With r2SCAN meta-GGA, we obtain for Mg3 Pd2 Sr4 (No. 12) a second-order elastic constant C46 of -3.5 GPa.